Simulation summary

Calculations on the reaction O-AlMe(OH)* + H2O → O-Al(OH)2* + CH4 (co-reactant's ligand exchange; following O-H* + AlMe3 → O-AlMe2* + CH4 and then O-AlMe2* + H2O → O-AlMe(OH)* + CH4; the grafted Al is bonded to one O and one OH of the surface) on hydroxylated α-cristobalite SiO2(101) (single silanols, 4.9 OH/nm²) (in-plane supercell area of 1.63 nm²) with transition-state theory on HSE06-D3(BJ)//r2SCAN+rVV10 with a CCSD(T) cluster correction (remark: r2SCAN+rVV10 missed its lab check on barriers) yield a log10 surface reaction rate constant (s⁻¹, from the adsorbed state, 400 °C) of 2.1.